Simulation summary

With PBEsol+DMFT, we obtain for Zr8Fe3Pt [No. 21] a largest lasting moment of a d shell in the paramagnet of 0.367 μB, a largest instantaneous moment of a d shell of 1.795 μB and a mass enhancement of the quasiparticles of 1.148.

With TM, we obtain for V4GaC3 [No. 194] (remark: doubtful: it includes the strain energy of another functional's geometry) a formation energy of -0.62 eV per atom.